Computed values

Within DFT (r2SCAN), Pt₂EuAs₂ (P4/nmm, no. 129) is found to have a net magnetic moment of 0.00 μB/atom.